First-principles data

NiMn2O6 in P-31m by r2SCAN+U+rVV10 -> E_form -1.4 eV/atom
CrAuAl2 in Fm-3m by r²SCAN -> ρ 8.11 g/cc, energy relative to the most stable decomposition products 204 meV per atom, cohesive energy 3.68 eV/atom, density of states at the Fermi energy 0.37 per eV per atom
β-Ta2N, ISPIN = 1 by r²SCAN -> ρ 15.67 g/cc, cohesive energy 7.94 eV/atom, density of states at the Fermi energy 0.293 per eV per atom [experiment: Ta2N (P63/mmc): cohesive energy = 7.98 eV per atom (atomization enthalpy at 298 K, thermochemical cycle); Ta2N (phase not stated): density = 15.42 g/cm³ (300 K)]
W4Si3 in P4mm by r²SCAN -> cell volume per atom 14 Å^3/atom
Mn2TaSi in Fm-3m by r²SCAN -> E_form -0.3 eV/atom
GaB in P-3 by r²SCAN -> cell volume per atom 13 Å^3/atom
Ca3RhBi3 in R-3m by r²SCAN -> total magnetic moment per atom 0.0 μB/atom
Al3CrO6 in R-3 by r2SCAN+U -> highest magnetic moment on any atom 2.40 μB, magnetization 0.00 T, magnetic energy difference ΔE = E_other − EFM (lowest-energy other order) -97 meV per magnetic atom
ZnNi3S4 in Pca21 by r2SCAN+rVV10 -> highest magnetic moment on any atom 0.78 μB, magnetization 0.00 T, absolute value of the spin polarization at EF 0.00 %, magnetic energy difference ΔE = E_other − EFM (lowest-energy other order) -27 meV per magnetic atom
Ru3O8 in R3 by r²SCAN (remark: the magnetic order is undecided) -> highest magnetic moment on any atom 0.65 μB, magnetization 0.00 T, absolute value of the spin polarization at EF 0.00 %, magnetic energy difference ΔE = E_other − EFM (lowest-energy other order) -37 meV per magnetic atom
InBH4 in Cmcm by r²SCAN -> ρ 2.95 g/cc, energy relative to the most stable decomposition products 76 meV per atom, cohesive energy 2.98 eV/atom
Bi7AlO6(BO3)4 in P-3, ISPIN = 1 by r2SCAN+rVV10 -> cell volume per atom 14 Å^3/atom
Rb2K2ZrPo4 in I41/acd by r²SCAN -> calculated E_gap 1.1 eV
LaNbS3 in Pnma by r2SCAN+rVV10 -> cell volume per atom 22 Å^3/atom
CuNi2CrO6 in P21/m by r2SCAN+U -> ρ 5.30 g/cc, energy relative to the most stable decomposition products 94 meV per atom, density of states at the Fermi energy 0.04 per eV per atom
Cu2PdGeO5 in P2/m by r²SCAN -> cell volume per atom 11 Å^3/atom
NiCoTe3 in Cmc21 by r2SCAN+rVV10 (remark: the magnetic order is undecided) -> highest magnetic moment on any atom 0.96 μB, magnetization 0.12 T, absolute value of the spin polarization at EF 21 %, magnetic energy difference ΔE = E_other − EFM (lowest-energy other order) 3 meV per magnetic atom
Cu4WSe5 in P-421m by r2SCAN+rVV10 -> ρ 6.61 g/cc, energy relative to the most stable decomposition products 55 meV per atom, cohesive energy 4.10 eV/atom, density of states at the Fermi energy 0.44 per eV per atom
NiV2Cl6 in R-3 by r2SCAN+U -> G-modulus 11 GPa, E 27 GPa
NbAl2C3 in P21/c by r2SCAN+rVV10 -> E_form -0.1 eV/atom
Cu2SiO4 in P42/nnm by r2SCAN+U+rVV10 -> total magnetic moment per atom 0.0 μB/atom
Co7Si in Fm-3m by r²SCAN -> G-modulus 86 GPa, E 225 GPa
CrRhPt2 in P4/mmm, (1 1 1) surface plane by r²SCAN -> work function Φ 5.0 eV
Sn2V3S6 in R-3 by r²SCAN -> total magnetic moment per atom 0.0 μB/atom
Sb2SiSe7 in P21 by r2SCAN+rVV10 -> cell volume per atom 29 Å^3/atom
La2MoO6 in P-3m1, (11-22) surface by r²SCAN (remark: perhaps lowered by a distortion) -> γ_surf 0.6 J m-2
Li2FeF4 in P21/c by r2SCAN+U -> ρ 3.53 g/cc, energy relative to the most stable decomposition products 36 meV per atom
Mn3B in I-4 by r²SCAN -> B0 133 GPa
Mn4NiIr2Ga in I-4m2 by r²SCAN -> highest magnetic moment on any atom 3.68 μB, magnetization 0.06 T, absolute value of the spin polarization at EF 9 %, magnetic energy difference ΔE = E_other − EFM (lowest-energy other order) -278 meV per magnetic atom
AuGaSiF6 in P1 by r²SCAN -> ρ 4.83 g/cc, energy relative to the most stable decomposition products 52 meV per atom, cohesive energy 4.50 eV/atom, density of states at the Fermi energy 0.07 per eV per atom
NiCo2SnO6 in R-3 by r2SCAN+U+rVV10 -> ρ 6.69 g/cc, energy relative to the most stable decomposition products 71 meV per atom
Mn11Si9N20 in I-4 by r²SCAN -> E_form -1.0 eV/atom